According to DFT-r2SCAN, the (101) surface of HfTi3C3N (P21/m) (remark: on (101), with the saddle 0.15 eV below the gas) has a NH3 dissociation barrier starting from the gas-phase molecule at the r2SCAN level of 0.00 eV. At the DFT-r2SCAN level, the (10-10) face of Sc2CO (P-6m2) (remark: on the ScC side of (10−10), with the saddle 0.80 eV below the gas) shows a NH3 dissociation barrier starting from the gas-phase molecule at the r2SCAN level of 0.00 eV. According to DFT-r2SCAN, the (10-1) face of Ti5TaC6 (C2/m) (remark: on (10−1), N next to Ti, H to C and Ti) has a NH3 dissociation barrier starting from the gas-phase molecule at the r2SCAN level of 0.34 eV, an Ea(NH3* dissociation, r2SCAN) of 1.23 eV and a r2SCAN transition-state energy for NH3 dissociation of 0.34 eV. According to DFT-r2SCAN, the (310) surface of Y5GaS4 (I4/m) (remark: on (310), N next to Y, H to Ga and Y) has a NH3 dissociation barrier starting from the gas-phase molecule at the r2SCAN level of 0.01 eV, an Ea(NH3* dissociation, r2SCAN) of 0.92 eV, a r2SCAN transition-state energy for NH3 dissociation of 0.01 eV and a final-state energy for NH3 dissociation onto adjacent sites (r2SCAN) of -0.86 eV. According to DFT-r2SCAN, the (0001) surface of Ba3Ca2As3 (P63/mcm) (remark: on (0001), with the saddle 0.10 eV below the gas) has a NH3 dissociation barrier starting from the gas-phase molecule at the r2SCAN level of 0.00 eV. According to DFT-r2SCAN, the (103) surface of HfNb4C3NH (Cm) (remark: on the second side of (103), with the saddle 0.24 eV below the gas) has a NH3 dissociation barrier starting from the gas-phase molecule at the r2SCAN level of 0.00 eV. At the DFT-r2SCAN level, the (110) face of LiGa4Al12As16 (I-43m) (remark: on the AlAs side of (110), with the saddle 0.36 eV below the gas) shows a NH3 dissociation barrier starting from the gas-phase molecule at the r2SCAN level of 0.00 eV. According to the study of a molecule's splitting in DFT (r2SCAN, on a path from the gas that only a learned potential relaxed), the (110) face of Ti3Re2O10 (P4_2/mnm) (remark: on (110)) has a NH3 dissociation barrier starting from the gas-phase molecule at the r2SCAN level of 0.00 eV. According to DFT-r2SCAN, the (001) face of BaSrSn (Pnma) (remark: on (001), N next to Ba and Sr, H to Ba and Sn) has a NH3 dissociation barrier starting from the gas-phase molecule at the r2SCAN level of 0.08 eV, an Ea(NH3* dissociation, r2SCAN) of 0.78 eV and a r2SCAN transition-state energy for NH3 dissociation of 0.08 eV. According to DFT-r2SCAN, the (210) surface of LiSrAs (Pnma) (remark: on (210), with the saddle 0.07 eV below the gas) has a NH3 dissociation barrier starting from the gas-phase molecule at the r2SCAN level of 0.00 eV. At the DFT-r2SCAN level, the (10-10) face of scandium bismuthide (ScBi) (P6_3/mmc) (remark: on (10−10), with the saddle 0.15 eV below the gas) shows a NH3 dissociation barrier starting from the gas-phase molecule at the r2SCAN level of 0.00 eV. According to DFT-r2SCAN, the (010) surface of Ba2CBi (Cc) (remark: on (010), N next to Ba, H to Ba and C) has a NH3 dissociation barrier starting from the gas-phase molecule at the r2SCAN level of 0.12 eV, an Ea(NH3* dissociation, r2SCAN) of 0.87 eV and a r2SCAN transition-state energy for NH3 dissociation of 0.12 eV. At the DFT-r2SCAN level, the (001) surface of NbFe10Co18Ni4Cu2Ga13 (Pm) (remark: on the NbNi2Cu2Ga3 side of (001), with the saddle 0.42 eV below the gas) shows a NH3 dissociation barrier starting from the gas-phase molecule at the r2SCAN level of 0.00 eV. According to DFT-r2SCAN, the (11-20) face of CaYGa2As3 (P3m1) (remark: on (11−20), with the saddle 0.45 eV below the gas) has a NH3 dissociation barrier starting from the gas-phase molecule at the r2SCAN level of 0.00 eV.